DFT results

Q: What does HSE06 on r2SCAN+rVV10 geometries give for polar orthorhombic (Pca21) Hf0.25Zr0.75O2 with Ge on 6.25% of the cation sites (stress-free, one quasi-random Zr23Hf7Ge2O64 cell, uniform polarization reversal with oxygen crossing the cation planes, through Pbcm)?
A: The theoretical E_gap (at the transition state) is 5.2 eV.

Task: estimate the ωB97M-V/SMD//B3LYP-D4 result for the third intermediate in the aqueous cleavage of the Si-N bond of Si(NH2)2F-NHSiH3 (a cluster model of silicon nitride) by F⁻ (6 further explicit waters, etchant at 1 mol/L, associative path; at this point: adduct).
Answer: Wiberg bond index of the Si–N bond to the leaving group 0.75, IAO charge on the central Si atom 1.80 e, IAO charge on the leaving N -1.18 e and Wiberg bond order of the new Si–O bond 0.70

Q: What does PBEsol on HSE06 geometries give for the complex formed by N substituting for As and a vacancy on the Ga sublattice (N_As–V_Ga) in zinc-blende GaAs [F-43m] (charge -2, spin 1/2, about C1 symmetry, nucleus: As with 4 Ga at 2.45 to 2.50 Å, 7.71 Å from the atom with the most spin) (remark: the isotropic part lacks core polarization; in a test radical the isotropic part was over 25% off the all-electron value)?
A: The isotropic part of the ⁷⁵As hyperfine interaction is 15.7 MHz and the ⁷⁵As anisotropic HFCC (A∥ − A_iso)/2 is 13.4 MHz.

Q: What does PBEsol ΔSCF on HSE06 geometries give for an In atom (bonded to 4 O at 2.07 to 2.25 Å; 2.3 Å from the defect's centre; 5.9 Å into the amorphous InGaZnO4 from the interface) at an O vacancy (charge +2; 6.4 Å into the amorphous InGaZnO4 from the interface) in a stack of amorphous InGaZnO4 capped with amorphous Al2O3 (remark: atoms' shifts narrowly missed their lab check; one small model of the interface; includes a wider rearrangement of the stack; atoms move off their sites; the defect has rebonded away from its first site)?
A: The In 3d binding energy shift relative to the average inside the defect-free amorphous InGaZnO4 is 0.74 eV, the initial-state component of the In 3d binding-energy shift, referenced to the average peak position inside the pristine a-InGaZnO4 is 0.84 eV and the In 3d binding energy shift arising from final-state effects, relative to the average line inside the amorphous InGaZnO4 in the absence of the defect is -0.10 eV.

Q: What does DFT (r2SCAN) give for an In atom (bonded to 6 O; to 5 O without the defect; 2.99 Å from the defect) at interstitial H (charge -1; as a hydroxyl; nearest metals In at 2.4 Å, In at 2.6 Å, In at 2.6 Å, In at 2.9 Å and In at 3.0 Å) in non-crystalline In-Zn oxide of metal composition In:Zn = 5:1 (remark: such values missed their lab check, which had only other elements; a learned potential made the glass; it may ionize in a larger cell; metals trap two of the electrons, and in HSE06 such forms are almost never as stable as charge +1; includes a lasting rearrangement of the glass; the sign means little, as η is near 1)?
A: The ¹¹⁵In quadrupolar coupling constant C_Q is -65 MHz and the electric field gradient asymmetry parameter is 0.92.

Task: estimate the scalar-relativistic LDA result for a pair of neutral Li and Au atoms in vacuum (lowest electronic state found, head-on collision, by centre-of-mass energy) (remark: not checked against measurements).
Answer: r_min(E = 1 eV) 1.478 Å, r_min(E = 3 eV) 1.393 Å, r_min(E = 10 eV) 1.217 Å, r_min(E = 30 eV) 1.002 Å, r_min(E = 100 eV) 0.753 Å and r_min(E = 300 eV) 0.544 Å

Q: What does scalar-relativistic r2SCAN give for a pair of neutral V and Bi atoms in vacuum (lowest electronic state found, positive if the Bi end is positive)?
A: The dipole moment at R = 1.3 Å is -1.47 D, the dipole moment at R = 1.4 Å is -1.15 D, the dipole moment at R = 1.5 Å is -1.00 D, the dipole moment at R = 1.6 Å is -1.63 D, the dipole moment at R = 1.8 Å is -2.51 D and the dipole moment at R = 2 Å is -3.04 D.

Q: What does hybrid DFT (HSE06) give for wurtzite AlN with 4.17% Sr and 4.17% Sn on the cation sublattice (stress-free, one quasi-random Al44Sr2Sn2N48 cell, single domain) (remark: not checked against measurements)?
A: The C11 is 363 GPa, the C12 is 134 GPa, the C13 is 110 GPa, the C33 is 343 GPa and the C44 is 108 GPa.

Q: What does scalar-relativistic MP2 give for a pair of neutral Rb and Sn atoms in vacuum (lowest electronic state found, relative to the separate atoms) (remark: not checked against measurements)?
A: The energy relative to the separated atoms at R = 2.6 Å is -0.110 eV and the energy relative to the separated atoms at R = 2.8 Å is -0.844 eV.

Task: estimate the HSE06-D3(BJ)//r2SCAN+rVV10 result for the reaction Cl* + H* → HCl(g) (recombinative desorption) at neighbouring atoms of two dimers in one row (Si-Cl and Si-H) on otherwise H-covered Si(001)-2×1, with one Ge atom in the nearest like top site that isn't bonded to the site (2.36 nm² cell) (remark: r2SCAN+rVV10 missed its lab check on barriers; a lower path may exist; the saddle may be that of another motion).
Answer: activation energy barrier (Ea) 3.11 eV, reverse activation barrier measured from the adsorbed final state 0.04 eV and overall activation energy, largest rise from any state to a later one, with desorption included 3.15 eV

Task: estimate the PBEsol ΔSCF on r2SCAN+rVV10 geometries result for a Si atom (bonded to N and 3 C) of intact adsorbed SiMe3(NMe2) on non-crystalline HfO2 carrying 6.7 OH per nm² of surface (coverage 0.84 per nm²) (remark: not checked against measurements; one small patch, and a learned potential made the glass).
Answer: chemical shift of the silicon 2p3/2 binding energy relative to Si with one N and 3 C neighbours in N,N-dimethyltrimethylsilylamine vapour -0.55 eV

Q: What does DFT (r2SCAN) give for In-doped wurtzite GaN with In on 41.7% of cation sites (stress-free, one quasi-random Ga28In20N48 cell, single domain) (remark: not checked against measurements)?
A: The e33 is 0.95 C/m2, the e31 is -0.49 C/m2, the e15 is -0.34 C/m2 and the substrate-clamped piezoelectric coefficient (e31,f) is -0.78 C/m2.

Task: estimate the PBEsol on rescaled r2SCAN geometries result for a free-standing [110] NW (diameter 1.33 nm) of Au [Fm-3m] (23 atoms per repeat) (remark: not checked against measurements).
Answer: energy per atom relative to the bulk crystal at 0 K 0.367 eV/atom and (E − E_bulk)/A at 0 K (A the nominal surface area) 1.13 J/m^2

Task: estimate the B2GP-PLYP-D3(BJ)//ωB97X-D3(BJ) result for the gas-phase ion-pair formation e⁻ + SiH2Br2 → SiH2Br⁺ + Br⁻ + e⁻ (remark: not checked against measurements).
Answer: thermochemical reaction threshold ΔE(0 K) 8.37 eV

Task: estimate the ωB97M-V//ωB97X-D3(BJ) result for O atom loss from the rearranged gas-phase TaO2H⁺ ion to give Ta(O)H⁺ (remark: not checked against measurements; a ground state's spin is unsure).
Answer: 0 K dissociation energy 7.01 eV

Task: estimate the rev-vdW-DF2 result for AlMe2(OiPr) adsorbed on bare cubic TaN(100), distorted (coverage 0.65 per nm², intact) (remark: the thin slab distorts; the surface is metastable, as it has a lower form).
Answer: shortest O_ads–Ta_surf bond distance 2.15 Å

Q: What does r2SCAN with HSE06 band edges give for interstitial Ta (Ta_i) in wurtzite AlN (remark: a lower state may be missing; a further charge may be stable)?
A: The max. stable charge state q is 5 e and the lowest thermodynamically stable charge state is -1 e.

Task: estimate the RPBE result for atomic S adsorbed on bare Ru(0001) (coverage 0.99 per nm²) (remark: the same calculation in r2SCAN+rVV10 missed its lab check).
Answer: adsorption energy (negative if bound) -5.30 eV

Q: What does r2SCAN with HSE06 band edges give for interstitial Cl (Cl_i) in corundum-type Ga2O3 (remark: a lower state may be missing; an unsure finite-size correction; the host's gap may be too narrow)?
A: The transition level (+3/+5) above Ev is 1.08 eV and the transition level (+3/+5) below Ec is 3.55 eV.

Task: estimate the harmonic transition-state theory on rev-vdW-DF2 result for the decomposition of the NH adsorbate to H and N adatoms on silicon-terminated tetragonal MoSi2(112) (remark: this method missed its lab check on barriers).
Answer: log10 of the forward rate coefficient in s⁻¹ at 200 °C 1.3, log10 of the forward rate coefficient in s⁻¹ at 300 °C 3.4 and log10 of the forward rate coefficient in s⁻¹ at 400 °C 4.8

Task: estimate the harmonic transition-state theory on RPBE//rev-vdW-DF2 result for the reaction acac* + N2H4* → Hacac* + NH2NH* on Rh(211) (Hacac: acetylacetone (enol), acac: acetylacetonate).
Answer: log₁₀(k_−1/s⁻¹), reverse step, per site with θ = 1 for each reacting adsorbate, T = 300 °C 7.4

Task: estimate the r2SCAN+SOC result for Heusler Cu2ZrIn (r2SCAN structure).
Answer: areal ballistic conductance for transport normal to the (001) plane 0.534 ×10¹⁵ S/m², areal ballistic conductance for transport normal to the (110) plane 0.566 ×10¹⁵ S/m² and areal ballistic conductance for transport normal to the (111) plane 0.603 ×10¹⁵ S/m²

Task: estimate the ωB97M-V/SMD//B3LYP-D4 with 12 explicit outer waters result for [Cu(C3H4N2)2(H2O)4]²⁺ in aqueous solution (octahedral, doublet, ligand bound by 2 ring N, protonated at ring N ×2; ligand, in any protonation state: pyrazole).
Answer: total IAO charge on the outer water molecules 0.55 e

Q: What does transition-state theory on rev-vdW-DF2//r2SCAN+rVV10 give for the ligand transfer F* + AlCl(CH3)2 → Cl* + AlF(CH3)2, which hands Cl to a top Ca atom (originally bonded to 7 F) on CaF2(111) (1.52 nm² cell) (remark: r2SCAN+rVV10 missed its lab check on barriers; a higher saddle may lie on the way; a lower path may exist; the products lie above the transition state)?
A: The log10 of the rate per vacant site in s⁻¹ for barrier crossing from the gas phase, 1 Torr and 350 °C is 4.0, the log10 of the first-order rate constant in s⁻¹ for reaction of the adsorbed reactant at 150 °C is 2.4, the log10 of the first-order rate constant in s⁻¹ for reaction of the adsorbed reactant at 250 °C is 4.4 and the log10 of the first-order rate constant in s⁻¹ for reaction of the adsorbed reactant at 350 °C is 5.7.